Calculated properties

At the RPBE level, hexagonal Pd3Ir3GeSi2 in P-6 shows a mean density of states in a window of roughly ±0.2 eV centred on EF of 0.657 states/eV per atom.
At the WC level, monoclinic WTiO4 in C2/m (remark: doubtful: it includes the strain energy of another functional's geometry) shows a formation energy from the elements of -2.54 eV atom⁻¹.
According to GGA-PBE, V3C2F in P-4m2 has a volume of 10.4 Å^3/atom.
At the GGA-PBEsol level, cubic Cu in Fm-3m (+2% biaxial strain in the (001) plane, other dimensions held) shows a mean density of states in a window of roughly ±0.2 eV centred on EF of 0.305 states/eV per atom and a ⟨vF⟩ of 10.75 10⁵ m/s.
According to MACE-MPA-0 (machine-learned potential), tetragonal Mg2CdZnO4 in P4/mmm (-0.5% biaxial strain in the (100) plane) (remark: without LO-TO splitting) has a highest Γ-point phonon frequency of 547 cm⁻¹.
At the RPBE level, orthorhombic La2Ru6InSi3 in Pmm2 (+1.5% uniaxial strain along [001]) shows a calculated band-gap energy of 0.00 eV.
At the GGA-PBEsol level, rhombohedral ScAlN2 in R-3m shows a conduction-band effective mass of 0.35 m0.
According to DFT-LDA, hexagonal Na2AlBC2 in P-6m2 (at 2 GPa) has a volume of 11.4 Å^3/atom.
At the GGA-PBE level, TaWN2 in Pmm2 (+1.5% biaxial strain in the (001) plane) shows a volume of 10.8 Å^3/atom.
At the rev-vdW-DF2 level, monoclinic HfPtS4 in P2/m (-2.4% biaxial strain in the (100) plane) shows a conduction-band effective mass of 0.42 m0.
At the DFT-LDA level, 2H-YCuO2 in P63/mmc shows a conduction-band effective mass of 0.72 m0.
According to AM05, orthorhombic HfZrO4 in Pmmn (+1% uniaxial strain along [100], other dimensions held) has a conduction-band effective mass of 0.85 m0.
At the revTPSS level, monoclinic PdNiSi2 in P21/m (remark: doubtful: it includes the strain energy of another functional's geometry) shows a formation energy from the elements of -0.55 eV atom⁻¹.
According to r²SCAN, a sheet of TiMoS2Se2 (remark: doubtful) has a total density of states (TDOS) at EF of 0.500 states/eV per atom.
At the GGA-PBEsol level, hexagonal VTaSe4 in P-6m2 (-0.8% biaxial strain in the (0001) plane) shows a magnetic moment of 0.14 μ_B/atom.
According to GFN1-xTB (tight binding), trigonal GeSi2 in P-3m1 (+2% biaxial strain in the (0001) plane) (remark: without LO-TO splitting) has a highest Γ-point phonon frequency of 414 cm⁻¹.
According to PET-OMat-S (machine-learned potential), cubic Ni3Ag in Fm-3m has a lowest zone-center optical phonon frequency (negative if imaginary) of 165.8 cm⁻¹.
At the DFT-LDA level, tetragonal Co2CuAl in P4/mmm shows a mean density of states in a window of roughly ±0.2 eV centred on EF of 1.264 states/eV per atom, a ⟨vF⟩ of 1.858 10⁵ m/s, a spin polarization around the Fermi energy of -69.81 % and a largest on-site spin moment of 0.566 μ_B.
At the PET-OMat-S (machine-learned potential) level, cubic TiMoNi4 in F-43m shows a lowest zone-center optical phonon frequency (negative if imaginary) of 66.35 cm⁻¹.
At the MS2 level, monoclinic Sn2Si4C5Ge in Pm (+2.4% uniaxial strain along [100]) shows a volume of 13.3 Å^3/atom.
According to GGA-PBE, NbMoN2 in Pmm2 has a density ρ of 8.537 g cm⁻³, a ⟨dNN⟩ of 2.208 angstrom, a unit-cell parameter a of 2.861 angstrom, a unit-cell parameter b of 2.917 angstrom, a unit cell dimension c of 5.054 angstrom and a ⟨d⟩ from the Nb site to its 6 NNs of 2.213 angstrom.
At the GGA-PBE level, orthorhombic ZrCo6Tl6 in Immm shows a magnetic moment of 0.00 μ_B/atom.
At the r²SCAN level, hexagonal Mn2Zn2Ga2O7 in P63/mmc shows a largest on-site spin moment of 4.460 μ_B.
According to GGA-PBE, Sc2YN3 in P-3m1 (remark: without LO-TO splitting) has a highest Γ-point phonon frequency of 603 cm⁻¹.